First-principles data

With PBEsol, we obtain for C15 ScNi$_{2}$ (remark: without LO-TO splitting) a top zone-centre optical mode of 356 cm^-1.